First-principles data

r2SCAN with HSE06 band edges gives a nitrogen dopant on an oxygen site (N_O) in zircon (ZrSiO₄) (remark: this method missed its lab check on levels) a zero phonon line (electron capture at charge 0) of 3.92 eV, a relaxation energy (electron capture at charge 0) of 1.08 eV, a mean phonon energy (electron capture at charge 0) of 71 meV, a lower bound on the Huang Rhys factor (electron capture at charge 0) of 15.3, a classical barrier to nonradiative capture (electron capture at charge 0) of 1.87 eV and an emission width at 300 K (electron capture at charge 0) of 0.69 eV.
DD-RSH-CAM predicts that a boron dopant on a scandium site (B_Sc) in ScAl₇N₈ (No. 8) (alloy with an ordered atomic arrangement) has a zero phonon line (electron capture at charge +1) of 4.45 eV, a relaxation energy (electron capture at charge +1) of 1.39 eV, a mean phonon energy (electron capture at charge +1) of 63 meV, a lower bound on the Huang Rhys factor (electron capture at charge +1) of 22.1, a classical barrier to nonradiative capture (electron capture at charge +1) of 1.69 eV and an emission peak if radiative (electron capture at charge +1) of 3.06 eV.
DD-RSH-CAM gives C on Ga's site in luzonite Ga3AlAs4 (P-43m) (an ordered alloy) (remark: this method missed its lab check on levels) a zero phonon line (hole capture at charge 0) of 1.19 eV, a relaxation energy (hole capture at charge 0) of 0.16 eV, a mean phonon energy (hole capture at charge 0) of 30 meV, a lower bound on the Huang Rhys factor (hole capture at charge 0) of 5.3, a classical barrier to nonradiative capture (hole capture at charge 0) of 1.62 eV and an emission peak if radiative (hole capture at charge 0) of 1.02 eV.
r2SCAN with HSE06 band edges predicts that interstitial Mg in wurtzite BeO (P63mc) (remark: a lower state may be missing; the guest may have taken a host atom's site; the carriers may be the host's own) has a zero phonon line (hole capture at charge 0) of 6.41 eV, a relaxation energy (hole capture at charge 0) of 2.16 eV, a mean phonon energy (hole capture at charge 0) of 96 meV, a lower bound on the Huang Rhys factor (hole capture at charge 0) of 22.4, a classical barrier to nonradiative capture (hole capture at charge 0) of 2.09 eV and an emission width at 300 K (hole capture at charge 0) of 1.10 eV.
DD-RSH-CAM gives Mn on Mg's site in rutile MgF2 (P42/mnm) (remark: this method missed its lab check on levels) a zero phonon line (electron capture at charge +1) of 8.12 eV, a relaxation energy (electron capture at charge +1) of 2.77 eV, a mean phonon energy (electron capture at charge +1) of 71 meV, a lower bound on the Huang Rhys factor (electron capture at charge +1) of 39.2, a classical barrier to nonradiative capture (electron capture at charge +1) of 2.58 eV and an emission peak if radiative (electron capture at charge +1) of 5.35 eV.
HSE06 hybrid DFT gives a rhenium dopant on a hafnium site (Re_Hf) in HfZrO₄ (No. 65) a zero phonon line (electron capture at charge +1) of 2.84 eV, a relaxation energy (electron capture at charge +1) of 0.99 eV, a mean phonon energy (electron capture at charge +1) of 82 meV, a lower bound on the Huang Rhys factor (electron capture at charge +1) of 12.1, a classical barrier to nonradiative capture (electron capture at charge +1) of 0.87 eV and an emission peak if radiative (electron capture at charge +1) of 1.85 eV.
r2SCAN with HSE06 band edges gives a cobalt dopant on an indium site (Co_In) in ZnInGaO₄ (No. 160) (remark: this method missed its lab check on levels) a zero phonon line (electron capture at charge +1) of 1.87 eV, a relaxation energy (electron capture at charge +1) of 0.58 eV, a mean phonon energy (electron capture at charge +1) of 62 meV, a lower bound on the Huang Rhys factor (electron capture at charge +1) of 9.5, a classical barrier to nonradiative capture (electron capture at charge +1) of 0.71 eV and an emission width at 300 K (electron capture at charge +1) of 0.49 eV.
DD-RSH-CAM predicts that a copper dopant on an aluminum site (Cu_Al) in AlSb (remark: may be too deep; this method missed its lab check on levels) has a zero phonon line (electron capture at charge -1) of 1.13 eV, a relaxation energy (electron capture at charge -1) of 0.12 eV, a mean phonon energy (electron capture at charge -1) of 32 meV, a lower bound on the Huang Rhys factor (electron capture at charge -1) of 3.8, a classical barrier to nonradiative capture (electron capture at charge -1) of 2.13 eV and an emission peak if radiative (electron capture at charge -1) of 1.01 eV.
DD-RSH-CAM gives a nickel dopant on an indium site (Ni_In) in InAl₃P₄ (No. 215) (alloy with an ordered atomic arrangement) (remark: this method missed its lab check on levels) a zero phonon line (electron capture at charge 0) of 2.25 eV, a relaxation energy (electron capture at charge 0) of 0.19 eV, a mean phonon energy (electron capture at charge 0) of 39 meV, a lower bound on the Huang Rhys factor (electron capture at charge 0) of 4.8, a classical barrier to nonradiative capture (electron capture at charge 0) of 5.77 eV and an emission peak if radiative (electron capture at charge 0) of 2.07 eV.
DD-RSH-CAM predicts that Sn on S's site in Ge4Se3S (P-1) (an ordered alloy) (remark: a lower state may be missing; a charge may not be stable) has a zero phonon line (hole capture at charge -1) of 0.80 eV, a relaxation energy (hole capture at charge -1) of 0.19 eV, a mean phonon energy (hole capture at charge -1) of 16 meV, a lower bound on the Huang Rhys factor (hole capture at charge -1) of 11.4, a classical barrier to nonradiative capture (hole capture at charge -1) of 0.49 eV and an emission peak if radiative (hole capture at charge -1) of 0.61 eV.
r2SCAN with HSE06 band edges gives a rhodium dopant on a boron site (Rh_B) in c-BN a zero phonon line (electron capture at charge +1) of 3.17 eV, a relaxation energy (electron capture at charge +1) of 0.43 eV, a mean phonon energy (electron capture at charge +1) of 130 meV, a lower bound on the Huang Rhys factor (electron capture at charge +1) of 3.3, a classical barrier to nonradiative capture (electron capture at charge +1) of 4.38 eV and an emission width at 300 K (electron capture at charge +1) of 0.56 eV.
DD-RSH-CAM predicts that vanadium (V, which isn't a vacancy) on Ga's site in GaAl7N8 (Cm) (an ordered alloy) (remark: this method missed its lab check on levels) has a zero phonon line (electron capture at charge +1) of 3.67 eV, a relaxation energy (electron capture at charge +1) of 0.93 eV, a mean phonon energy (electron capture at charge +1) of 97 meV, a lower bound on the Huang Rhys factor (electron capture at charge +1) of 9.6, a classical barrier to nonradiative capture (electron capture at charge +1) of 2.01 eV and an emission peak if radiative (electron capture at charge +1) of 2.74 eV.
DD-RSH-CAM predicts that Nb on Ge's site in alpha-GeSe (Pnma) has a zero phonon line (electron capture at charge +1) of 0.85 eV, a relaxation energy (electron capture at charge +1) of 0.56 eV, a mean phonon energy (electron capture at charge +1) of 10 meV, a lower bound on the Huang Rhys factor (electron capture at charge +1) of 54.1 and a classical barrier to nonradiative capture (electron capture at charge +1) of 0.04 eV.
r2SCAN+rVV10 with HSE06 band edges predicts that an interstitial platinum atom (Ptᵢ) in Al₄Sb₃As (No. 215) (alloy with an ordered atomic arrangement) (remark: a lower state may be missing) has a zero phonon line (electron capture at charge +1) of 1.23 eV.
DD-RSH-CAM gives Ru on Al's site in rhombohedral LaAlO3 (R-3c) a zero phonon line (electron capture at charge +1) of 3.22 eV, a relaxation energy (electron capture at charge +1) of 1.00 eV, a mean phonon energy (electron capture at charge +1) of 87 meV, a lower bound on the Huang Rhys factor (electron capture at charge +1) of 11.6, a classical barrier to nonradiative capture (electron capture at charge +1) of 1.23 eV and an emission peak if radiative (electron capture at charge +1) of 2.22 eV.
r2SCAN+rVV10 with HSE06 band edges gives F on S's site in Ge4SeS3 (P-1) (an ordered alloy, on the 2i site with 3 Ge neighbours at a mean 2.44 Å) (remark: this method missed its lab check on levels) a zero phonon line (electron capture at charge 0) of 0.84 eV, a relaxation energy (electron capture at charge 0) of 0.22 eV, a mean phonon energy (electron capture at charge 0) of 22 meV, a lower bound on the Huang Rhys factor (electron capture at charge 0) of 9.7, a classical barrier to nonradiative capture (electron capture at charge 0) of 0.45 eV and an emission width at 300 K (electron capture at charge 0) of 0.26 eV.